DFT results

PBE+D3(BJ) run on antimony trisulfide (R-3m, rhombohedral), at a (0001) biaxial strain of -0.5% finished: unit cell dimension a = 3.859 angstrom, c lattice constant = 27.34 angstrom
LAK run on HfNbCN (R3m, rhombohedral) finished: density of electronic states g(E) within roughly 0.4 eV on either side of the Fermi level = 0.305 states/eV per atom
DFT (LDA) run on In2AlPSb2 (P3m1, trigonal), (11-20) surface, 4.4 Å thick finished: ionization potential (IP) = 5.35 eV
DFT-PBEsol run on Sb2SSeTe (P21/m, monoclinic) (remark: without LO-TO splitting) finished: maximum zone-center phonon frequency (no LO-TO splitting) = 249 1/cm
DFT-PBEsol run on GaAlBi2 (P3m1) finished: unit cell dimension a = 4.472 angstrom, c lattice constant = 7.357 angstrom, mass density = 6.707 g/cm^3, mean nearest-neighbor separation = 2.742 angstrom, smallest interatomic separation = 2.742 angstrom
DFT-PBEsol run on SnSSe, neutral selenium-on-tin antisite defect (Se_Sn) in a sheet, in-plane strain εxx = εyy = +2.4%, 36 atoms per cell finished: thickness between the outermost atoms = 3.025 angstrom, average displacement of first-nearest-neighbor atoms away from the defect site = -0.011 angstrom, largest displacement of a host atom = 0.122 angstrom
DFT-PBEsol run on C40 niobium disilicide (P6422, hexagonal), (0001) surface, 13.1 Å thick finished: vacuum work function = 4.09 eV [experiment: NbSi2 (P6222): work function 4.34 eV]
DFT-PBEsol run on Mo3CrN4 (P-3m1, trigonal), neutral molybdenum monovacancy (V_Mo) (site 1 of 2), 32-site supercell, all Δμ = 0 relative to the elemental phases (remark: doubtful) finished: E_form = 1.77 eV
rev-vdW-DF2 run on NbW3Se8 (Pm, monoclinic) finished: volume = 21.1 Å³ per atom
DFT (r2SCAN) run on ordered Hg0.5Zn0.5S (P63mc, hexagonal), sulfur-site chlorine (Cl_S) (next to 1 Hg and 3 Zn), sublattice concentration 1/16 finished: unit cell dimension a = 3.998 angstrom, c lattice constant = 13.42 angstrom, average distance from the impurity site to the 4 nearest atoms = 2.784 angstrom, ΔV/V (per-atom volumes) = 2.743 %
DFT (LDA) run on sodium bismuth fluoride (R-3m, rhombohedral), bismuth-site zinc (Zn_Bi), sublattice concentration 1/4 (remark: doubtful: the moment doesn't fit the electron count, so bands are partly filled on this k-mesh) finished: net spin magnetic moment per cell = 0.817 μ_B, maximum site-projected spin moment = 0.061 μ_B
DFT-PBEsol run on δ-AuSn (P63/mmc, hexagonal), (10-10) surface, 15.3 Å thick (remark: doubtful: it includes the strain energy of another functional's geometry) finished: γ_surf = 0.65 J m-2
HSE06@PBE run on InGaSe2 (P-3m1), sheet, 2 layers finished: calculated bandgap energy = 1.72 eV
DFT-PBEsol run on Zn6AsP2Br3 (P2) finished: calculated bandgap energy = 0.41 eV
DFT-PBEsol run on Li3N-type sodium nitride, nitrogen-site oxygen (O_N), doped with 12.5% oxygen finished: density of electronic states g(E) within roughly 0.4 eV on either side of the Fermi level = 0.098 states/eV per atom
PBE+D3 run on SnSiO4 (P-421m), (100) surface, 9.1 Å film finished: ionization potential (IP) = 7.47 eV
DFT-PBEsol run on η-AuSn4 (Ccce), (001) surface, 6.5 Å film finished: vacuum work function = 4.06 eV
DFT (r2SCAN) run on Ca2Ge (Fm-3m), neutral Ca interstitial, 48-atom cell (remark: doubtful: the moment doesn't fit the electron count, so bands are partly filled on this k-mesh) finished: net spin magnetic moment per cell = 1.25 μ_B, maximum site-projected spin moment = 0.024 μ_B
WC run on WVO4 (Cmmm, orthorhombic), (010) surface, 6.9 Å thick (remark: doubtful: it includes the strain energy of another functional's geometry) finished: γ_surf = 0.91 J m-2
DFT (r2SCAN) run on Fe6PtPd (P4/mmm, tetragonal), iron-site nickel (Ni_Fe) (site 2 of 2), sublattice concentration 1/24 finished: density of electronic states g(E) within roughly 0.4 eV on either side of the Fermi level = 0.773 states/eV per atom, spin polarization near the Fermi level = -68.56 %, net spin magnetic moment per cell = 70.48 μ_B, maximum site-projected spin moment = 3.039 μ_B
DFT-PBEsol run on R-niobium pentoxide (C2/m, monoclinic), (110) surface, 7.3 Å thick finished: ionization potential (IP) = 6.83 eV [experiment: Nb2O5 (phase not stated): ionisation energy 7.79 eV]
hybrid DFT (HSE06) run on ZnSe, (10-10) film, about 10 Å thick, with O for the outermost Se finished: calculated bandgap energy = 2.16 eV
DFT-PBEsol run on Cu2InScO4 (P-3m1, trigonal), neutral oxygen monovacancy (V_O) (site 1 of 2), 32-site supercell, all Δμ = 0 relative to the elemental phases finished: E_form = 3.96 eV
DFT (r2SCAN) run on ordered Zr0.2Ti0.8N (C2/m, monoclinic), (100) surface, 13.1 Å thick finished: calculated bandgap energy = 0.00 eV
PET-MAD-S 1.6+D3(BJ) (machine-learned potential) run on ordered Cd0.6Zn0.4S0.6Se0.4 (R3m, rhombohedral) finished: isotropic shear modulus μ (Hill approximation) = 19.38 GPa, polycrystalline Young's modulus (Hill) = 52.54 GPa, elastic stiffness c11 = 88.77 GPa, elastic stiffness c12 = 44.48 GPa, elastic stiffness c13 = 43.21 GPa, elastic stiffness c33 = 109.0 GPa
DFT (r2SCAN) run on tetraindium tritelluride (R-3m, rhombohedral), (10-11) surface, 11.1 Å thick finished: vacuum work function = 4.27 eV
PET-OMat-S (machine-learned potential) run on PdNi (P-6m2) finished: lowest zone-centre optic mode frequency (negative when imaginary) = 112.8 1/cm
optB86b-vdW run on LiCuGa2Se4 (I-4), Ge substituting for Ga (site 2 of 2), 1 in 8 finished: calculated largest gap near EF = 0.399 eV, calculated E_LUMO − E_HOMO = 0.000 eV
EAM (force field) run on CoFe (R-3m, rhombohedral), (11-20) surface, 7.6 Å thick finished: γ_surf = 2.01 J m-2
HSE06@PBE run on zinc-blende gallium arsenide, (110) surface, 4.1 Å thick finished: calculated direct gap Eg,dir = 2.375 eV [experiment: bulk GaAs (F-43m): band gap 1.43 eV (bulk)]
TPSS run on CaPbTe2 (R-3m, rhombohedral), (11-20) surface, 9.0 Å thick finished: electron affinity (EA) = 3.13 eV
PET-OMat-S (machine-learned potential) run on Mn2NiZn (P4/mmm, tetragonal), (110) surface, 6.2 Å thick finished: γ_surf = 1.56 J m-2